According to DFT-LDA, tetragonal O5 Ti1 W1 (space group I4mm) (remark: doubtful) has an electron effective mass of 0.35 m_e. According to GGA-PBEsol, monoclinic ordered WGe$_{0.25}$Si$_{1.75}$ (space group Pm) (biaxially strained by -0.8% in the (001) plane) has a density of states within about 0.4 eV of the Fermi level of 0.143 states/eV per atom.